DFT results

| crystal | symmetry | case | measured | functional | remark | result |
|---|---|---|---|---|---|---|
| CoAu2In2 | P3m1 | - | - | optPBE-vdW | - | energy of formation 0.02 eV/atom |
| In2Ga2S3Se | R3m | -1% biaxial strain in the (0001) plane | - | rVV10 | without LO-TO splitting | top optical phonon 307 cm-1 |
| WO3 | P-421m | +1.5% (001) biaxial strain | unstrained WO3 (P21/c): smallest direct gap 3.5 eV (direct optical gap, photoelectrochemical) | WC | - | calculated smallest direct gap 1.307 eV |
| ordered Ge3.5Si2.5C | R3m | - | - | hybrid DFT (HSE06) | - | volume 18.6 Å³/atom |